Calculated properties

r²SCAN+rVV10 predicts that orthorhombic (NO)(BrOF<sub>4</sub>) [Pnma] has an absolute value of eQV_zz/h at the bromine nucleus of 360 MHz and a position of the highest-frequency peak in the bromine NQR spectrum of 180 MHz.
r²SCAN predicts that monoclinic Cs<sub>2</sub>NaPO<sub>4</sub> [P2<sub>1</sub>/m] has a conduction-band effective mass at 26° from [10−1] of 0.39 m_0, an effective electron mass in the b direction of 0.43 m_0 and a conduction-band effective mass at 8° from [101] of 0.45 m_0.
r²SCAN gives Sr3Pt7B2 [R-3m] a nearest-neighbour Pt–B distance of 2.17 Å, a minimum Pt–Pt interatomic distance of 2.77 Å and a nearest-neighbour Sr–Pt distance of 3.17 Å.
r²SCAN gives Sr3CaZn [C2/m] a Zn 3d electron count per atom (filled states) of 10 and an E<sub>F</sub>-referenced center of mass of the occupied Zn 3d partial DOS of -7.40 eV.
r²SCAN+rVV10 gives monoclinic KNbOCl<sub>4</sub> [C2] a conduction-band mass along the layers of 1.8 m_0, a density-of-states mass of conduction electrons of 4.1 m_0, a conduction band effective density of states N<sub>c</sub> at room temperature of 2.1e+20 cm^-3, a gap to the next-higher conduction band of 0.55 eV, a m<sub>h</sub> of 4.4 m_0 and an effective hole mass in the layer plane of 4.0 m_0.
r²SCAN gives AgTcF5 [C2/c] a calculated band gap E<sub>g</sub> of 1.7 eV.
r²SCAN gives C36 NbZn<sub>2</sub> a modulus of rigidity (G) of 95.4 GPa, a Young's modulus E of 238 GPa, a lateral contraction ratio ν of 0.25, a volumetric mass density of 8.40 g/cm³, an inverse volume compressibility of 156 GPa and an A^U of 0.00.
r²SCAN predicts that Ni8Ge2Si [Immm] has a nearest-neighbour Ni–Ge distance of 2.35 Å and a nearest-neighbour Ni–Si distance of 2.41 Å.
r²SCAN gives Y4Pd3Ag [Pmm2] an elastic modulus c<sub>11</sub> of 100 GPa, an elastic modulus c<sub>12</sub> of 67.9 GPa, an elastic modulus c<sub>13</sub> of 61.0 GPa, an elastic modulus c<sub>22</sub> of 116 GPa, an elastic modulus c<sub>23</sub> of 77.9 GPa and an elastic modulus c<sub>33</sub> of 126 GPa.
r²SCAN gives trigonal BaMgGa<sub>2</sub>Al<sub>2</sub> intermetallic [P-3m1] a ρλ product along the least favorable axis of 26.5 ×10⁻¹⁶ Ω m².
r²SCAN predicts that tetragonal NiPtAg<sub>2</sub> intermetallic [P4mm] has a calculated band gap E<sub>g</sub> of 0.0 eV.
r²SCAN+U gives trigonal potassium vanadium oxide K<sub>3</sub>V<sub>3</sub>O<sub>8</sub> [P-3m1] a density-of-states mass of conduction electrons of 18 m_0, a conduction band effective density of states N<sub>c</sub> at room temperature of 1.9e+21 cm^-3, an energy separation to the next conduction band of the same spin of 0.57 eV, a m<sub>h</sub> of 5.0 m_0, a m<sub>h</sub>* (DOS) of 9.2 m_0 and an effective density of states in the valence band at room temperature of 7e+20 cm^-3.
r²SCAN predicts that cubic NbFe<sub>4</sub>Cu intermetallic [F-43m] has a reflectance (λ = 450 nm) of 51 %, a reflectance (λ = 550 nm) of 61 %, a reflectance (λ = 633 nm) of 60 % and a reflectance (λ = 650 nm) of 59 %.
r²SCAN shifted to the HSE06 gap predicts that monoclinic lithium lanthanum cerium sulfide Li<sub>3</sub>LaCe<sub>2</sub>S<sub>6</sub> [C2/m] has a refractive index n (λ → ∞) of 2.16, an ion-clamped dielectric constant of 4.69, a n(589 nm) of 2.24, a Δn(λ → ∞) of 0.100, a Δn at 589 nm of 0.119 and a photon energy hν at the 1 per micron onset of direct absorption of 2.74 eV.
r²SCAN gives YTiAsO [P4/nmm] a V<sub>zz</sub>(As) of 1.62 ×10²¹ V/m², a η<sub>Q</sub>(As) of 0.00, an absolute value of eQV_zz/h at the arsenic nucleus of 12.2 MHz, a position of the highest-frequency peak in the arsenic NQR spectrum of 6.09 MHz, a V<sub>zz</sub>(O) of 0.45 ×10²¹ V/m² and a η<sub>Q</sub>(O) of 0.00.
r²SCAN predicts that cubic NbVCrFe intermetallic [F-43m] has a mean Bader atomic volume of niobium of 15.2 Å^3, a mean Bader atomic volume of vanadium of 11.5 Å^3, a mean Bader atomic volume of chromium of 14.1 Å^3 and a mean Bader atomic volume of iron of 14.8 Å^3.